First-principles data

Calculations on the initial uptake of tricarbonyl(trimethylenemethane)ruthenium after the inhibitor ethanol (100 Pa; a full layer wherever it stays) on Cu2O(100) with 5.6 bridging OH per nm² (a model of copper's native oxide) versus amorphous SiO2 with 4.1 OH per nm² (precursor at 10 Pa) with transition-state theory on rev-vdW-DF2//r2SCAN+rVV10 (no better than guessing on published processes) (remark: this method missed its lab check on sticking probabilities; first steps on ideal surfaces, not a film's selectivity; one patch of a glass that a learned potential made; the reference surface relaxed to a lower form; the slab has a lower form; this approach missed its lab check on selectivity; uptake on oxidised Cu may be too low) yield a log10 of the uptake rate on oxidised Cu over that on SiO2 (150 °C) of -42.5.